- Ca/O co-substituted zinc-blende AlN with cation-site Ca and anion-site O fractions of 8.33% and 8.33% respectively, zero external stress, random alloy modelled by one Al44Ca4N44O4 SQS: DFT (LDA) (remark: not checked against measurements) energy difference from the wurtzite phase, E − E_wurtzite 45.1 meV per formula unit
- a-InGaZnO4 model prepared by cooling at 270 K/ps, Ga atom (with a share of the trapped electrons; neighbours O at 1.84, 1.96 and 1.99 Å; nearest metal Ga at 2.46 Å; 3.64 Å from the defect) at interstitial H (charge -1; as a hydroxyl; nearest metals Zn at 2.6 Å, In at 2.6 Å, In at 2.7 Å, Ga at 3.0 Å and In at 3.4 Å): r2SCAN ΔSCF (remark: not checked against measurements; a learned potential made the glass; metals trap two of the electrons, and in HSE06 such forms are almost never as stable as charge +1; without the cell's charged background, about 0.2 eV higher per unit of positive charge) XPS chemical shift ΔEb of the Ga 2p level relative to its mean in the defect-free film 0.07 eV